Computed values

[r2SCAN meta-GGA] tetragonal LaZrCu2 (P4/mmm): Re εr at 633 nm wavelength = -2.3, imaginary part of the dielectric constant at a wavelength of 633 nm = 15
[r2SCAN meta-GGA] orthorhombic Sc4Ni13C4 (Cmmm): Re εr at 633 nm wavelength = -2.0, imaginary part of the dielectric constant at a wavelength of 633 nm = 20
[r2SCAN meta-GGA] monoclinic Pd5Ge (C2/m): Re εr at 633 nm wavelength = -10, imaginary part of the dielectric constant at a wavelength of 633 nm = 20
[r2SCAN meta-GGA] BaPd2PtGa4 (R-3m): Re εr at 633 nm wavelength = -7.0, imaginary part of the dielectric constant at a wavelength of 633 nm = 15
[r2SCAN meta-GGA] NpRu2Si2 (I4/mmm): Re εr at 633 nm wavelength = 5.9, imaginary part of the dielectric constant at a wavelength of 633 nm = 18
[r2SCAN meta-GGA] tetragonal La2Rh4Ge3P (P-4m2): Re εr at 633 nm wavelength = -0.15, imaginary part of the dielectric constant at a wavelength of 633 nm = 11
[r2SCAN meta-GGA] ScHf3Ir4 (Pmmm): Re εr at 633 nm wavelength = 2.1, imaginary part of the dielectric constant at a wavelength of 633 nm = 21
[r2SCAN meta-GGA] tetragonal ordered AuIn0.5Al1.5 (P-4m2): Re εr at 633 nm wavelength = -3.2, imaginary part of the dielectric constant at a wavelength of 633 nm = 5.4
[r2SCAN meta-GGA] tetragonal RuRh4Ga5 (P4/mmm): Re εr at 633 nm wavelength = 3.6, imaginary part of the dielectric constant at a wavelength of 633 nm = 16
[r2SCAN meta-GGA] C14 Laves phase TmRe2: Re εr at 633 nm wavelength = -7.5, imaginary part of the dielectric constant at a wavelength of 633 nm = 31
[r2SCAN meta-GGA] tetragonal Ti2Fe3 (I4/mmm): Re εr at 633 nm wavelength = 3.9, imaginary part of the dielectric constant at a wavelength of 633 nm = 21
[r2SCAN meta-GGA] tetragonal Mg6RhAg (I4/mmm): Re εr at 633 nm wavelength = -11, imaginary part of the dielectric constant at a wavelength of 633 nm = 18
[r2SCAN meta-GGA] orthorhombic ScAg5Zn6 (Immm): Re εr at 633 nm wavelength = -21, imaginary part of the dielectric constant at a wavelength of 633 nm = 23
[r2SCAN meta-GGA] Y7Ga3N2 (Cmmm): Re εr at 633 nm wavelength = 3.8, imaginary part of the dielectric constant at a wavelength of 633 nm = 22
[r2SCAN meta-GGA] hexagonal Pt2Zn3Ge2 (P63/mmc): Re εr at 633 nm wavelength = -5.7, imaginary part of the dielectric constant at a wavelength of 633 nm = 22
[r2SCAN meta-GGA] orthorhombic Nb3Mo5 (Imm2): Re εr at 633 nm wavelength = -3.4, imaginary part of the dielectric constant at a wavelength of 633 nm = 29